We ran r2SCAN on strontium rhodium platinum germanide (Sr2RhPt3Ge4) (P-4m2) and found that its Sr-site Vzz is 1.66 ×10²¹ V/m², its η of the EFG at Sr is 0.11, its Sr quadrupolar coupling magnitude is 12.2 MHz and its highest Sr NQR frequency is 2.04 MHz.

When Ba2Sr2Ga3 (C2/m) is calculated with r2SCAN, the plasma energy is 2.84 eV, the root-mean-square Fermi velocity is 4.38 ×10⁵ m/s, the resistivity–mean free path product (ρλ) is 28.9 ×10⁻¹⁶ Ω m², the smallest principal plasma frequency is 1.55 eV, the highest plasma frequency ωp in any direction is 4.08 eV and the best-axis ρλ is 14.7 ×10⁻¹⁶ Ω m².

We ran r2SCAN on the Pd-Ga compound PdGa4 (P-42_1c) and found that its per-atom electron population of the occupied Pd(4d) states is 9.2, its centroid of the occupied Pd 4d PDOS (EF = 0) is -4.03 eV, its per-atom electron population of the occupied Ga(4s) states is 1.2, its centroid of the occupied Ga 4s PDOS (EF = 0) is -6.01 eV, its per-atom electron population of the occupied Ga(4p) states is 1.9 and its centroid of the occupied Ga 4p PDOS (EF = 0) is -4.37 eV.

When the Ni-Ir compound NiIr3 (I4/mmm) is calculated with r2SCAN, the site-projected magnetic moment of Ni is 0.85 μ_B.